Simulation summary

Q: What does GGA-PBEsol give for Mn₃O₄ (space group Fd3̄m) (P = 8 GPa)?
A: The net magnetization is 0.11 Bohr magnetons per atom.
Experiment gives Mn3O4 (spinel) at ambient pressure a saturation moment per atom of 0.264 μB.

Task: estimate the PW91 result for Bi₂FeAlO₆ (space group Fm3̄m) (remark: doubtful).
Answer: net magnetization 0.10 Bohr magnetons per atom

Q: What does SCAN give for FePtNi₆ (space group Pmm2)?
A: The net magnetization is 0.96 Bohr magnetons per atom.

Task: estimate the GGA-PBEsol result for a sheet of FeScO2Cl2 (remark: not the ground state).
Answer: net magnetization 0.79 Bohr magnetons per atom

Q: What does SCAN give for La₂FeAlO₆ (space group C2/m)?
A: The net magnetization is 0.50 Bohr magnetons per atom.

Task: estimate the r2SCAN meta-GGA result for NaMgNdHg (space group F4̄3m) (-1% strain applied along the [001] axis) (remark: not the ground state).
Answer: net magnetization 1.11 Bohr magnetons per atom

Task: estimate the DFT-LDA result for Mn₂PF (space group R3̄m) (fixed Ni₂PF cell).
Answer: net magnetization 1.21 Bohr magnetons per atom

Task: estimate the PBE+U result for Mg₂VAlO₅ (space group Cc).
Answer: net magnetization 0.22 Bohr magnetons per atom